{"compound": "rhombohedral CdGaPSe", "space_group": "R3m", "method": "HISS", "highest Γ-point phonon frequency of the simulation cell [1/cm]": 362.6}
{"compound": "cubic Cs2KLaI6", "space_group": "Fm-3m", "method": "SG4", "highest Γ-point phonon frequency of the simulation cell [1/cm]": 144.6}
{"compound": "BeAg2I2Br2", "space_group": "Fmm2", "method": "r²SCAN", "highest Γ-point phonon frequency of the simulation cell [1/cm]": 487.1, "BeAg2I4–BeAg2Br4 mixing energy (I-42m endmembers as reference) [meV per atom]": -1.579}
{"compound": "monoclinic Hf4PdIn", "space_group": "P2/m", "method": "PET-OMat-S (machine-learned potential)", "highest Γ-point phonon frequency of the simulation cell [1/cm]": 185.0}
{"compound": "Cs2Li4Br5Cl", "space_group": "I-42m", "method": "HSE", "highest Γ-point phonon frequency of the simulation cell [1/cm]": 366.2, "CsLi2Br3–CsLi2Cl3 mixing energy (P-4m2 endmembers as reference) [meV per atom]": -3.880}
{"compound": "monoclinic InGaBAlP4", "space_group": "Pm", "method": "GGA-PBEsol", "highest Γ-point phonon frequency of the simulation cell [1/cm]": 624.9, "InGa2AlP4–InB2AlP4 mixing energy (Pm endmembers as reference) [meV per atom]": 16.72}
{"compound": "rhombohedral NiCN2 (nickel carbodiimide)", "space_group": "R-3m", "system": "(0001) in-plane biaxial strain of -1.5%", "method": "MACE-MPA-0 (machine-learned potential)", "highest Γ-point phonon frequency of the simulation cell [1/cm]": 1965, "ΔE vs. the undeformed cell [meV per atom]": 2.894, "mean in-plane stress (negative in compression) [GPa]": -3.296}
{"compound": "omega-Nb", "space_group": "P6/mmm", "method": "PET-OMat-S (machine-learned potential)", "highest Γ-point phonon frequency of the simulation cell [1/cm]": 244.9}
{"compound": "CdMg2Zn2S2Te3", "space_group": "Cm", "method": "r²SCAN", "highest Γ-point phonon frequency of the simulation cell [1/cm]": 345.4, "CdZn4S2Te3–CdMg4S2Te3 mixing energy (Cm endmembers as reference) [meV per atom]": 27.19}
{"compound": "triclinic Zn3InAlSe3S3", "space_group": "P1", "method": "r²SCAN", "highest Γ-point phonon frequency of the simulation cell [1/cm]": 433.2, "Zn3InAlSe6–Zn3InAlS6 mixing energy (R3 endmembers as reference) [meV per atom]": 2.557}
{"compound": "orthorhombic Ca2MgTe3", "space_group": "Immm", "method": "GGA-PBEsol", "highest Γ-point phonon frequency of the simulation cell [1/cm]": 239.6}
{"compound": "monoclinic MgCd2Se2Te", "space_group": "Cm", "method": "r²SCAN", "highest Γ-point phonon frequency of the simulation cell [1/cm]": 278.7}
{"compound": "AgAlSnTe3S", "space_group": "P1", "method": "r²SCAN", "highest Γ-point phonon frequency of the simulation cell [1/cm]": 407.5, "AgAlSnTe4–AgAlSnS4 mixing energy (I-4 endmembers as reference) [meV per atom]": 15.85}
{"compound": "rhombohedral H3OCl", "space_group": "R3m", "method": "rVV10", "highest Γ-point phonon frequency of the simulation cell [1/cm]": 2914}
{"compound": "orthorhombic Cs2Ag2SiC3", "space_group": "Pmm2", "method": "r²SCAN", "highest Γ-point phonon frequency of the simulation cell [1/cm]": 2005}
{"compound": "hexagonal Ni2InSn", "space_group": "P-6m2", "method": "MACE-MPA-0 (machine-learned potential)", "highest Γ-point phonon frequency of the simulation cell [1/cm]": 208.4, "NiSn–NiIn mixing energy (P63/mmc endmembers as reference) [meV per atom]": 3.137}
{"compound": "monoclinic AsPTe3", "space_group": "P2/m", "method": "r²SCAN+D3(BJ)", "highest Γ-point phonon frequency of the simulation cell [1/cm]": 270.6}
{"compound": "orthorhombic MgO2 (magnesium peroxide)", "space_group": "Pnnm", "method": "r²SCAN", "highest Γ-point phonon frequency of the simulation cell [1/cm]": 929.8}
{"compound": "SrMgHfPt2", "space_group": "F222", "method": "MACE-MPA-0 (machine-learned potential)", "highest Γ-point phonon frequency of the simulation cell [1/cm]": 262.9}
{"compound": "orthorhombic MgAlGaO4", "space_group": "Imma", "method": "MACE-MPA-0+D3(BJ) (machine-learned potential)", "highest Γ-point phonon frequency of the simulation cell [1/cm]": 710.1, "MgAl2O4–MgGa2O4 mixing energy (Fd-3m endmembers as reference) [meV per atom]": 8.673}
{"compound": "Ba3As6N8O6", "space_group": "P-3", "method": "HSE", "highest Γ-point phonon frequency of the simulation cell [1/cm]": 1002}
{"compound": "Sc2FePd", "space_group": "P4/mmm", "method": "PET-OMat-S (machine-learned potential)", "highest Γ-point phonon frequency of the simulation cell [1/cm]": 314.4}
{"compound": "monoclinic BaGe2P2", "space_group": "C2/m", "method": "r²SCAN+rVV10", "remark": "doubtful: differences from other cells or methods may come from unequal k-meshes, smearings or other settings", "highest Γ-point phonon frequency of the simulation cell [1/cm]": 303.6}
{"compound": "zinc-blende mercuric selenide", "space_group": "F-43m", "method": "r²SCAN", "highest Γ-point phonon frequency of the simulation cell [1/cm]": 164.9}